DFT results

Cu4MnSi2S7 in No. 5 by r2SCAN and PBEsol+U (remark: signs depend on the cell's orientation) -> piezoelectric stress coefficient (e34) -0.10 C/m², piezoelectric stress coefficient (e36) -0.05 C/m²
BaSrAg2Se2F2 in No. 99 by DFT-r2SCAN (remark: signs depend on the cell's orientation) -> piezoelectric stress coefficient (e15) -0.15 C/m², piezoelectric stress coefficient (e31) -0.15 C/m², piezoelectric stress coefficient (e33) 0.02 C/m²
Cu4TiSe4 in No. 121 by DFT-r2SCAN (remark: signs depend on the cell's orientation) -> piezoelectric stress coefficient (e14) 0.14 C/m², piezoelectric stress coefficient (e36) 0.02 C/m²
La3MnO6 in No. 36 by r2SCAN+U and HSE06 (remark: signs depend on the cell's orientation) -> piezoelectric stress coefficient (e15) -0.03 C/m², piezoelectric stress coefficient (e24) 0.00 C/m², piezoelectric stress coefficient (e31) -0.14 C/m², piezoelectric stress coefficient (e32) -0.38 C/m², piezoelectric stress coefficient (e33) -0.21 C/m²
CuIn5Se4S4 in P-42m by r2SCAN+rVV10 and r2SCAN (remark: signs depend on the cell's orientation) -> piezoelectric stress coefficient (e14) -0.36 C/m², piezoelectric stress coefficient (e36) -0.25 C/m²
Nb2O2(Se2O5)(SeO3)2 in No. 7 by DFT-r2SCAN (remark: signs depend on the cell's orientation) -> piezoelectric stress coefficient (e11) 0.03 C/m², piezoelectric stress coefficient (e12) -0.17 C/m², piezoelectric stress coefficient (e13) 0.44 C/m², piezoelectric stress coefficient (e15) 0.38 C/m², piezoelectric stress coefficient (e24) 0.07 C/m², piezoelectric stress coefficient (e26) 0.08 C/m²
BeCdSn2As4 in I-4 by r2SCAN+rVV10 and r2SCAN (remark: signs depend on the cell's orientation) -> piezoelectric stress coefficient (e14) 0.01 C/m², piezoelectric stress coefficient (e15) 0.02 C/m², piezoelectric stress coefficient (e31) 0.03 C/m², piezoelectric stress coefficient (e36) 0.05 C/m²
KH2PO3S in No. 8 by DFT-r2SCAN (remark: signs depend on the cell's orientation) -> piezoelectric stress coefficient (e31) 0.07 C/m², piezoelectric stress coefficient (e32) 0.15 C/m², piezoelectric stress coefficient (e33) 0.18 C/m², piezoelectric stress coefficient (e35) -0.01 C/m²
Ca4AsNSe in No. 107 by DFT-r2SCAN (remark: signs depend on the cell's orientation) -> piezoelectric stress coefficient (e15) -0.28 C/m², piezoelectric stress coefficient (e31) 0.29 C/m², piezoelectric stress coefficient (e33) -0.79 C/m²
Zn2Sn2AsP3 in No. 5 by DFT-r2SCAN (remark: signs depend on the cell's orientation) -> piezoelectric stress coefficient (e34) 0.02 C/m², piezoelectric stress coefficient (e36) 0.03 C/m²
Gd3ScO6 in No. 36 by r2SCAN and HSE06 (remark: signs depend on the cell's orientation) -> piezoelectric stress coefficient (e15) 0.07 C/m², piezoelectric stress coefficient (e24) 0.43 C/m², piezoelectric stress coefficient (e31) -0.25 C/m², piezoelectric stress coefficient (e32) 0.41 C/m², piezoelectric stress coefficient (e33) 0.07 C/m²
Ag2Al2SeS3 in No. 5 by DFT-r2SCAN (remark: signs depend on the cell's orientation) -> piezoelectric stress coefficient (e34) -0.21 C/m², piezoelectric stress coefficient (e36) -0.19 C/m²